Calculated properties

Crystal, Space group, System, Method, Remark, Result
"conversion of 5 MoF6 and 13 SiH3CH3 gas molecules into one formula unit of solid Mo5Si3 plus 10 SiF3CH3, 18 H2 and 3 CH4 in the gas phase", -, -, r2SCAN+rVV10//rev-vdW-DF2, "this method missed its lab check, putting depositions too far uphill", "electronic reaction energy ΔEr -40.68 eV; Gibbs reaction energy at 200 °C, all gases at 1 bar each -47.39 eV; Gibbs reaction energy at 300 °C, all gases at 1 bar each -48.71 eV; Gibbs reaction energy at 400 °C, all gases at 1 bar each -50.07 eV"
a-In-Ga-O (cation ratio In:Ga = 2:1), -, "In atom (bonded to 6 O; 2.30 Å from the defect) at an O vacancy (charge +2; the missing O was bonded to 4 In; nearest metals In at 2.3 Å, In at 2.4 Å, In at 2.5 Å, In at 2.8 Å and In at 3.0 Å)", DFT (r2SCAN), "not checked against measurements; a learned potential made the glass; without the cell's charged background, about 0.2 eV higher per unit of positive charge; with the core hole its sign may differ", "In 1s binding energy shift without final-state effects, relative to the In average in the defect-free film 0.34 eV; ΔEB(In 1s, initial state) with respect to the same site in the defect-free cell 0.41 eV"
Ge vacancy near the interface of pseudomorphic Si on Si0.75Ge0.25(001), -, "2.1 Å into the Si0.75Ge0.25 from interface 1, at a site bonded to 4 Si, Fermi level at the VBM of Si0.75Ge0.25, against Ge", DFT (r2SCAN), one site in one model; not checked against measurements, ΔHf (q = +2) 4.37 eV; ΔHf (q = +1) 4.13 eV; ΔHf (q = -2) 4.77 eV
4H-silicon carbide, "P6_3mc, hexagonal", "B substituting for Si paired with Cl substituting for C (B(Si)–Cl(C)), 4H polytype, charge +1, spin 1/2, on the hexagonal site of C and the quasi-cubic site of Si, about C1 symmetry, nucleus: B with 3 C at 1.64 to 1.65 Å, part of the defect, 3.96 Å from the atom with the most spin", hybrid DFT (HSE06), -, e²qQ/h for ¹¹B 4.19 MHz; EFG asymmetry parameter η 0.03; local spin population from Voronoi analysis 0.022 electrons; Ns↑ − Ns↓ in the atom's PAW sphere 0.001 electrons; PAW-sphere p spin population of the atom 0.010 electrons
Si2N2O, Cmc21, "Al on Si's site next to B on Si's site, in its lowest form at each charge", DFT (r2SCAN), the supercell may bias an open shell's anisotropy; not checked against measurements, "lowest eigenvalue of the elastic dipole tensor in charge state -1, with the Fermi level at the VBM (positive for lattice expansion) -2.3 eV; middle principal elastic dipole moment at charge -1, Fermi level at VBM (sign convention: positive expands the crystal) 1.1 eV; P1 in the -1 charge state for EF = Ev (elastic dipole principal values ordered P1 ≥ P2 ≥ P3, positive for dilatation of the crystal) 2.2 eV"
bare Ta(110), -, "ordered monolayer of the carboxylic acid C13H10O2 (R-COOH → RCOO* + ½ H2, R = biphenyl-4-yl), 4.35 molecules per nm², 2 per cell", rev-vdW-DF2, "this kind of calculation missed its lab check; such tilts were far too large; a carboxylate has bent over, and binds through its carbon too", mean polar angle of the tail axes w.r.t. the surface normal 16.5 degrees
Ta-doped α-Ga2O3 (R-3c) with 6.25% of the Ga sites substituted (2.6×10²¹ cm⁻³), -, "periodic array of neutral dopants, at the undoped r2SCAN lattice", DFT (r2SCAN), "the same calculation in HSE06 missed its lab check; dopant states pin the Fermi level, so the carrier count is an estimate", spin–orbit coupling (SOC) correction to the optical mass for rigid-band filling of the pure host to the same electron density 0.0 %
zincblende zinc sulphide, -, "diffusion of interstitial Pd, path: the lowest for long-range travel, charge 0", DFT-PBEsol, not checked against measurements, "lowest eigenvalue of the saddle-point elastic dipole tensor relative to the orientation-averaged ground state (positive for lattice expansion) 0.6 eV; ΔP2 (ΔP1 ≤ ΔP2 ≤ ΔP3), principal values of the saddle-point elastic dipole minus the orientation-averaged ground-state dipole, positive = expansive 2.4 eV; highest principal value of the activation elastic dipole tensor (saddle point minus orientation-averaged ground state, positive for expansion) 3.6 eV"
OH-terminated α-cristobalite SiO2(101) with 4.9 OH nm⁻² as single silanols, -, "reaction Zn-O-H* + Ti(OMe)4 → Zn-O-Ti(OMe)3* + MeOH (next cycle's ligand exchange; following O-H* + ZnMe2 → O-ZnMe* + CH4 and then O-ZnMe* + H2O → O-Zn(OH)* + CH4; the grafted Zn is bonded to one O and one OH of the surface), 1.63 nm² cell", r2SCAN+rVV10, -, newly formed Ti–O bond distance in the final state 1.74 Å
interstitial fluorine in amorphous indium gallium zinc oxide (In:Ga:Zn = 1:1:2), -, "at a site where it rests at charge -1 as a fluoride ion, with F bonded to Zn at 2.01 Å, In at 2.15 Å, Fermi level at the conduction band minimum, against ½F2", DFT (r2SCAN), a learned potential made the glass; not checked against measurements; one site in one model; includes a lasting rearrangement of the glass, charged-state formation energy (q = -1) -3.55 eV
H diffusion along the coincidence interface of Rh(111) with N-terminated wurtzite AlN(000-1), -, "matched at 4:3 surface cells, rotated by 30°, AlN strained by -0.1% and -0.1%", RPBE, the same calculation in r2SCAN missed its lab check; an idealized interface, E_segr vs the solute in its ground-state site in bulk Rh (<0 = bound) -0.13 eV
the reaction Al(CH3)* → Al* + CH3* on Al-terminated Al3Ti(110) precovered with 5.7 Al(CH3) per nm², -, 1.4 nm² cell, harmonic transition-state theory on optB88-vdW//rev-vdW-DF2, "the same calculation in rev-vdW-DF2 missed its lab check on clean surfaces' barriers; the layer has a lower arrangement that the search missed; the barrier may be too high, as the path starts above the reactants' lowest state; the saddle has no imaginary mode on a rigid slab; the search may have missed a lower arrangement of the layer", decadic logarithm of the forward rate coefficient in s⁻¹ at 200 °C 5.2; decadic logarithm of the forward rate coefficient in s⁻¹ at 300 °C 6.4; decadic logarithm of the forward rate coefficient in s⁻¹ at 400 °C 7.2
a-Al2O3-coated MoS2 monolayer, -, O atom (bonded to 2 Al at 1.71 to 1.72 Å with an angle of 116°; 0.0 Å from the defect's centre; 1.1 Å into the amorphous Al2O3 from the interface) at an O dangling bond (backed by two Al) (charge -1; 1.1 Å into the amorphous Al2O3 from the interface) in a stack, r2SCAN ΔSCF on HSE06+D3(BJ) geometries, atoms' shifts narrowly missed their lab check; one small model of the interface; includes a wider rearrangement of the stack; not converged with the cell's size, core-level shift (CLS) of O 1s from its mean binding energy inside the pristine (defect-free) amorphous Al2O3 -2.16 eV
amorphous In-Ga-Zn oxide (In:Ga:Zn = 2:1:1), -, "O atom (bonded to 2 In, 1 Ga and 1 Zn at 1.87 to 2.36 Å), defect-free, quenched sample 8", HSE06 on r2SCAN geometries, such values missed their lab check; a learned potential made the glass, ¹⁷O QCC (C_Q) -2.50 MHz
"Si0.5Ge0.5(100)-(2×1), with one H on each dimer atom", -, "etch step (*Ge)2(*SiH)Ge• + CH3Cl(g) → (*Ge)2(*SiH)GeCl + CH3(g) (the dangling bond taking Cl from CH3Cl), 1.22 nm² cell", transition-state theory on HSE06-D3(BJ)//r2SCAN+rVV10 with a CCSD(T) cluster correction, this method missed its lab check on barriers; one random arrangement of the alloy; semilocal DFT tends to lower or remove radicals' barriers, log10 of the rate of passage through the TS in s⁻¹ per free site from the gas-phase reactant at 1 Torr and 25 °C -5.0; log10 of the rate of passage through the TS in s⁻¹ per free site from the gas-phase reactant at 1 Torr and 250 °C -1.2; log10 of the rate of passage through the TS in s⁻¹ per free site from the gas-phase reactant at 1 Torr and 600 °C 1.1; log10 of the rate constant in s⁻¹ for passage from the adsorbed state through the TS at 25 °C 0.4; log10 of the rate constant in s⁻¹ for passage from the adsorbed state through the TS at 250 °C 5.8; log10 of the rate constant in s⁻¹ for passage from the adsorbed state through the TS at 600 °C 8.7
the aqueous oxidation of the Si-Ge bond of SiH2(OH)-GeH3 (a cluster model of SiGe) by ClO⁻, -, "3 further explicit waters, etchant at 1 mol/L, an alternative to the lowest path found, multistep oxidation", LC-ωPBE-D3(BJ)/SMD//B3LYP-D4, "this method missed its lab check; only the oxidant's O transfer was searched, and its Cl transfer may be much faster; ωB97M-V's barriers for Ge and SiGe are far above those from measured etch rates", Gibbs free energy barrier at 25 °C (largest rise from the reactants or any preceding minimum) 63.8 kJ mol⁻¹
Na_Ti substitutional defect in amorphous Ru50Ti50, -, mean over sites, RPBE on r2SCAN geometries, not checked against measurements; a learned potential made the glass; other atoms move most in some hops; some hops don't start from their lowest state; only 1 site gave a value; sites were chosen for an easy hop of the host's atom, activation barrier for a jump into an adjacent vacant Ti site 0.05 eV
bond-breaking step Ir(CH2CHCH2)3* → Ir(CH2CHCH2)2(CH2CCH2)* + hydrogen adatom on iridium (111) with a preadsorbed NH density of 5.6 nm⁻², -, 1.61 nm² cell, harmonic transition-state theory on rev-vdW-DF2, "this method missed its lab check on clean surfaces' barriers; the layer has a lower arrangement that the search missed; the search may have missed a lower arrangement of the layer; any barrier to entering the layer is left out; may be too fast, as any rise to the separated fragments isn't counted", "base-10 logarithm of the reaction probability per incident gas molecule at 300 °C, if not blocked by the layer -5.3"
bulk Ga2O3, C2/m, etch reaction 1/2 Ga2O3(s) + 3 HCl(g) + en(g) → GaCl3(en)(g) + 1.5 H2O(g) (en = ethylenediamine), r2SCAN+rVV10, -, net reaction energy per atom removed -1.65 eV
free-standing (001) slab of polar orthorhombic (Pca21) ZrO2 with 6 cation layers, -, "polar axis c, 1×2 cell, with 2 × (OH⁻ added on the positive face and H⁺ added on the negative face), doped with 1 Hf for Zr per 53 Å² cell, dopants in the outermost cation layer at the polarization's positive face", r2SCAN+rVV10, this method missed its lab check, segregation energy from the film's middle (negative if favorable) 0.025 eV per Hf
hexagonal lanthana, "P-3m1, trigonal", "Si interstitial (Si(i)), with the pure elements as reservoirs", r2SCAN with HSE06 band edges, a lower state may be missing; an unsure finite-size correction; not checked against measurements, formation energy for EF in the middle of the band gap -0.18 eV
interstitial H in amorphous In-Si-Zn oxide (In:Si:Zn = 3:1:2), -, "charge 0, with H bonded to Zn at 1.82 Å, In at 2.22 Å, and 2.11 Å from the nearest O", DFT (r2SCAN), a learned potential made the glass, Bader net charge on hydrogen -0.15 e
cuprite copper(I) oxide, -, "N substituting for O (N(O)), net spin 2 μB at charge +1 and 1 μB at charge 0", DD-r2SCAN, -, ΔQ (+1/0) 2.35 amu^½ Å; ΔR_max between charge states +1 and 0 0.12 Å
non-crystalline In–Ga–Zn oxide with [In]:[Ga]:[Zn] = 1:3:6, -, "In atom (bonded to 6 O; 2.80 Å from the defect) at interstitial H (charge +1; as a hydroxyl; nearest metals Zn at 2.4 Å, Zn at 2.4 Å, Zn at 2.5 Å, In at 2.8 Å and Ga at 2.8 Å)", DFT (r2SCAN), "not checked against measurements; a learned potential made the glass; includes a lasting rearrangement of the glass; without the cell's charged background, about 0.2 eV higher per unit of positive charge; with the core hole its sign may differ", "In 1s binding energy shift without final-state effects, relative to the In average in the defect-free film 0.18 eV; ΔEB(In 1s, initial state) with respect to the same site in the defect-free cell 0.26 eV"
Mo_W in free-standing monolayer 2H-WSe2 under 2% biaxial tensile strain, -, -, hybrid DFT (HSE06), "a lower bound, as the guest's own compounds aren't counted; not checked against measurements", "formation energy of the neutral defect, W-rich, relative to body-centred cubic Mo -0.38 eV; formation energy of the neutral defect, Se-rich, relative to body-centred cubic Mo -2.29 eV"
the aqueous oxidation of the Si-C bond of Si(OH)F2-CH3 (a cluster model of a low-k organosilicate) by H2SO5, -, "3 further explicit waters, etchant at 1 mol/L, its parts already together, multistep oxidation", LC-ωPBE-D3(BJ)/SMD//B3LYP-D4, "this method missed its lab check; the change with temperature is unreliable; B3LYP-D4 and ωB97M-V disagree, so the saddle may be misplaced", common logarithm of the transition-state theory (TST) rate per bond per second with 1 molar pre-associated etchant at 80 °C -14.0; common logarithm of the transition-state theory (TST) rate per bond per second with 1 molar pre-associated etchant at 130 °C -11.8
monoclinic HfO2, P21/c, "Ba on Hf's site, charge -1, spin 1/2, about C1 symmetry, nucleus: O with 2 Hf at 2.00 to 2.06 Å, 1 O at 2.04 Å and 1 Ba at 2.45 Å, 2.04 Å from the atom with the most spin", hybrid DFT (HSE06), this charge is never the stable one, PAW-sphere p spin population of the atom 0.380 electrons
"aqueous SiH-CH2 at a corner of the cage Si4(CH2)6, whose other corners bear H", -, before any attack on the bond shown by the dash, B3LYP-D4/C-PCM, -, Si–C_LG distance (LG: leaving group) 1.879 Å
a Ge dangling bond (backed by two O and one Ge) near the interface of GeO2 on Ge(001) (model 2), -, "1.1 Å into the amorphous GeO2 from interface 1, total charge 0, reaction: Ge-H → bare Ge + H on a nearby anion", DFT (r2SCAN), one path at one site in one model; the products have a lower arrangement; only H's modes are counted; not checked against measurements, "zero-point energy correction to the forward activation energy, with hydrogen -0.086 eV; zero-point energy correction to the forward activation energy, with deuterium -0.061 eV; ZPE(transition state) − ZPE(final state) for hydrogen -0.161 eV; change in reverse barrier height due to zero-point energy, D case -0.114 eV; zero-point energy contribution to ΔE of reaction, with hydrogen 0.075 eV; ΔE_ZPE (reaction, D) 0.053 eV"
amorphous SiO2 on amorphous InGaZnO4, -, O atom (bonded to 1 Ga at 1.94 Å and 3 Zn at 1.98 to 2.09 Å; 2.9 Å from the defect's centre; 2.2 Å into the amorphous InGaZnO4 from the interface) at interstitial O (charge -2; 1.8 Å into the amorphous InGaZnO4 from the interface) in a stack, r2SCAN ΔSCF on HSE06 geometries, atoms' shifts narrowly missed their lab check; one small model of the interface; includes a wider rearrangement of the stack, O 1s CLS vs. the same atom with the defect absent -0.48 eV
In2O3 (Ia-3) with I on 1.04% of the O sites (4.8×10²⁰ cm⁻³), -, "periodic array of neutral dopants, at the undoped r2SCAN lattice, no spin-orbit coupling", TASK on r2SCAN geometries, not checked against measurements, Fermi level relative to the conduction band minimum of the undoped host at the same electron concentration with a jellium background 0.761 eV
exit-channel complex of the gas-phase MoO2(C2H5)Cl + Zn(C2H5)2 → MoO2(C2H5)2 + Zn(C2H5)Cl ligand exchange, -, singlet, ωB97X-V, -, molybdenum–carbon interatomic distance for the additional bond joining the reactants 2.58 Å; MBO of the extra Mo–C bond between the two reactants 0.20; molybdenum–hydrogen interatomic distance for the additional bond joining the reactants 2.20 Å; MBO of the extra Mo–H bond between the two reactants 0.17; oxygen–zinc interatomic distance for the additional bond joining the reactants 2.02 Å; MBO of the extra O–Zn bond between the two reactants 0.38